First-principles data

formula  functional  ΔH_r at 298 K [eV]
reaction MoH2(EtCp)2(g) + 9 CH3OH(g) → Mo(s) + 9 CO(g) + 14 CH4(g)  CCSD(T) with measured sublimation enthalpies  -4.12